First-principles data

BiSn8Zn7As16 (101) surface in No. 82
functional: DFT-r2SCAN
E_surf: 0.43 J m⁻²

UCs2F7 (110) surface in No. 14
functional: r2SCAN+rVV10
E_surf: 0.20 J m⁻²

In2HgO4 (100) surface in No. 227
functional: DFT-r2SCAN
remark: may be polar
E_surf: 1.16 J m⁻²

Ni4Zr3Ge4 (121) surface in No. 71, no spin
functional: DFT-r2SCAN
E_surf: 1.64 J m⁻²

GaKSb4 (001) surface in No. 62
functional: r2SCAN+rVV10
remark: may be polar
E_surf: 0.55 J m⁻²

Al27Cu9As18Se17S (001) surface in No. 25
functional: DFT-r2SCAN
remark: may be polar
E_surf: 0.65 J m⁻²

GaPd3Li4 (12-32) surface in No. 166
functional: DFT-r2SCAN
E_surf: 1.06 J m⁻²

InCo4Ge6 (112) surface in No. 121, no spin
functional: DFT-r2SCAN
E_surf: 1.14 J m⁻²

PdBaTeO6 (10-12) surface in No. 149
functional: DFT-r2SCAN
remark: may be polar
E_surf: 1.04 J m⁻²

In2CuAgTe2Se2 (120) surface in No. 5
functional: r2SCAN+rVV10
E_surf: 0.47 J m⁻²

SiCH4Br (111) surface in No. 61
functional: DFT-r2SCAN
E_surf: 0.04 J m⁻²

AlIr3Pr2 (10-13) surface in No. 194
functional: DFT-r2SCAN
E_surf: 1.60 J m⁻²

NiBi31O32Se16 (111) surface in No. 99
functional: DFT-r2SCAN
remark: may be polar
E_surf: 0.48 J m⁻²

CuSm2CsSe4 (131) surface in No. 63
functional: DFT-r2SCAN
E_surf: 0.46 J m⁻²

Co2Ca2Cl (0001) surface in No. 194
functional: DFT-r2SCAN
E_surf: 0.40 J m⁻²

Zr2Ca3O7 (011) surface in No. 63
functional: DFT-r2SCAN
remark: perhaps lowered by a distortion
E_surf: 1.14 J m⁻²

ZnCu2SiTeSe3 (111) surface in No. 8
functional: DFT-r2SCAN
E_surf: 0.43 J m⁻²

Sc6BiS4 (130) surface in No. 63
functional: r2SCAN+rVV10
E_surf: 0.87 J m⁻²

InTe2Se in P21/m, (100) surface
functional: r2SCAN+rVV10
E_surf: 0.35 J m⁻²

KAlTi3O8 in Cm, (010) surface
functional: DFT-r2SCAN
E_surf: 1.46 J m⁻²

Au2Pd3Mg3 (010) surface in No. 55
functional: DFT-r2SCAN
E_surf: 1.31 J m⁻²

CaAuCd in Pnma, (112) surface
functional: DFT-r2SCAN
E_surf: 0.80 J m⁻²

Bi14MoO24 in P1, (110) surface
functional: DFT-r2SCAN
E_surf: 0.25 J m⁻²

In2MgGeN4 (110) surface in No. 31
functional: r2SCAN+rVV10
E_surf: 1.73 J m⁻²

ZnSc2O (21-34) surface in No. 166
functional: DFT-r2SCAN
E_surf: 1.30 J m⁻²

ZnMg3Te4 (120) surface in No. 31
functional: DFT-r2SCAN
E_surf: 0.32 J m⁻²

ZrNi2 in Fd-3m, (211) surface, no spin
functional: DFT-r2SCAN
remark: perhaps lowered by a distortion
E_surf: 2.13 J m⁻²

keutschite (Cu2AgAsS4), (112) facet
functional: DFT-r2SCAN
remark: may be polar
E_surf: 0.38 J m⁻²

Al2MoTi3 (01-12) surface in No. 164
functional: DFT-r2SCAN
E_surf: 2.50 J m⁻²

CdMgGe2P4 (102) surface in No. 82
functional: r2SCAN+rVV10
E_surf: 0.93 J m⁻²

V8BiY7O32 (102) surface in No. 82
functional: DFT-r2SCAN
E_surf: 0.99 J m⁻²

Cd2TeSe (001) surface in No. 122
functional: DFT-r2SCAN
E_surf: 0.39 J m⁻²